DFT results

the fcc Cu(111) / about 5 Å of melt-quenched TiN / fcc Cu(111) junction, the lowest in energy of 3 small samples, listed from the bottom up, close-packed rows parallel, the two leads aligned by DFT (r2SCAN) (remark: this method missed its lab check; a learned potential made the glass; the film has reacted with the leads; it has moments that may be an artifact) => rigid W_sep at the weakest rigid cut 1.71 J m-2, work of separation with relaxation, at the weakest rigid cut 1.26 J m-2, rigid W_sep of the interface between lower Cu and TiN 2.68 J m-2, rigid-cut work of separation, TiN/upper Cu 1.71 J m-2
adsorbed CH on Si-terminated NiSi2(111) by rev-vdW-DF2 => nearest-neighbour C_ads–Si_surf distance 1.90 Å, nearest-neighbour C_ads–Ni_surf distance 2.07 Å, r(C–H) within the adsorbate 1.10 Å
α-cristobalite SiO2(101) with 4.9 single silanols per nm², reaction O-H* + SiH3(NMe2) → O-SiH3* + HNMe2 (first ligand exchange), 1.63 nm² cell by r2SCAN+rVV10 (remark: this method missed its lab check on barriers) => activation energy from the adsorbed state 0.31 eV, transition state energy E_TS referenced to the non-interacting reactants -0.42 eV, reverse activation energy relative to the adsorbed products 0.94 eV, overall ΔE‡ including the desorption step (greatest rise from any state to any that follows it) 0.78 eV
non-crystalline In-Zn oxide of metal composition In:Zn = 1:5, Zn atom (bonded to 4 O; to 5 O without the defect; 3.83 Å from the defect) at an O vacancy holding one H (charge +1; as H on metal; the missing O was bonded to 1 In and 4 Zn; nearest metals Zn at 1.8 Å, Zn at 2.2 Å, In at 2.2 Å, Zn at 2.6 Å and Zn at 2.7 Å) by DFT (r2SCAN) (remark: not checked against measurements; a learned potential made the glass; without the cell's charged background, about 0.2 eV higher per unit of positive charge; with the core hole its sign may differ) => initial-state ΔBE(Zn 1s) vs. the Zn mean in the defect-free film 0.00 eV, initial-state zinc 1s core-electron binding energy minus that of the same atom without the defect 0.21 eV
Ge, (Sn_Ge–H_i) defect complex, overall spin moment 1 μB when the defect charge is 0, 0 μB when it is -1 by DFT (r2SCAN) (remark: one charge is never the lowest (negative U); such values missed their lab check) => ΔE_rel at q = 0, initial geometry q = -1 0.07 eV, S_HR in charge state 0, from the geometry of charge state -1 5.8, effective phonon energy ħΩ in charge state 0, along the 0/-1 configuration coordinate 12 meV, ΔE_rel at q = -1, initial geometry q = 0 0.08 eV, S_HR in charge state -1, from the geometry of charge state 0 6.6, effective phonon energy ħΩ in charge state -1, along the 0/-1 configuration coordinate 13 meV
water-induced In–P bond scission in aqueous In(OH)2(H2O)-PH2 (a molecular model of InP), hydrolysis in pure water, 2 additional explicit water molecules by ωB97M-V/SMD//B3LYP-D4 (remark: this method missed its lab check; the metal has fewer neighbors than in many solids, so may react far more easily than its film; the metal may hold too few waters; ωB97M-V's barriers on metals are below measured ones) => gas-phase ΔE_el part of the activation Gibbs energy at 25 °C 129.1 kJ/mol, solvation contribution to the Gibbs free energy of activation (implicit solvent, 25 °C) -20.8 kJ/mol, ZPE part of the Gibbs barrier (25 °C) -15.0 kJ/mol, thermal enthalpy contribution to the Gibbs free energy of activation at 25 °C -1.5 kJ/mol, entropic contribution (−TΔS‡) to the Gibbs free energy of activation at 25 °C 3.3 kJ/mol
an isolated pair of neutral Zn and Pd atoms, lowest electronic state found, head-on collision, by centre-of-mass energy by scalar-relativistic MP2 (remark: not checked against measurements) => closest-approach distance at 1 eV 1.830 Å, closest-approach distance at 3 eV 1.726 Å, closest-approach distance at 10 eV 1.547 Å, closest-approach distance at 30 eV 1.338 Å, closest-approach distance at 100 eV 1.083 Å, closest-approach distance at 300 eV 0.843 Å
amorphous multicomponent oxide with In, Ga and Zn cations in a mole ratio of 3:1:1, hydroxyl's O at interstitial H (charge -1; with two electrons trapped on metals) by r2SCAN ΔSCF (remark: a learned potential made the glass; most sites may ionize in a larger cell; most sites include a lasting rearrangement of the glass; most sites are probably less stable than at charge +1) => site-to-site variation (1σ) in the O 1s core-level shift across 15 sites 0.37 eV
BaTiO3 perovskite, (110) film at -2% biaxial strain, space group Amm2, pseudocubic axes a ≤ b, single domain at 0 K and fixed strain by DFT (PBEsol) (remark: the same calculation in r2SCAN+rVV10 missed its lab check; the cell is polar, so this may be a frozen ferroelectric's response) => lowest principal static k-value 40.6, intermediate principal static relative permittivity 53.2, static dielectric constant κ along the highest-permittivity principal axis 238
formation of cyclo[CH2CH2CHCHCH]* and H* from cyclo[CH2CH2CH2CHCH]* on the Ru(10-15) facet by r2SCAN+rVV10//rev-vdW-DF2 (remark: not checked against measurements) => reaction energy E_rxn, non-interacting separate adsorbates -0.50 eV
the gas-phase reaction In(SiH3)Cl2 → InCl2 + SiH3 by PBE0-D3(BJ) (remark: not checked against measurements) => enthalpy of bond dissociation at 298 K 248.8 kJ/mol, ΔrS(298 K, 1 bar) 160 J/(mol K)
amorphous Ta2O5 with 4.7 OH per nm², carrying the product of O-H* + MoO2Cl2 → O-MoO2Cl* + HCl, reaction MoO2Cl* + H2 → MoHOCl(OH)*, 1.27 nm² cell, gas at 10 Pa by transition-state theory on rev-vdW-DF2//r2SCAN+rVV10 (remark: not checked against measurements; one patch of a glass that a learned potential made; the adsorbed and transition states count from slightly different forms of the surface; the precursor's own reaction is doubtful; the reference surface relaxed to a lower form; the slab has a lower form; with estimated vibrations) => lg(k/s⁻¹) for the reaction starting from the adsorbed state, 250 °C -4.1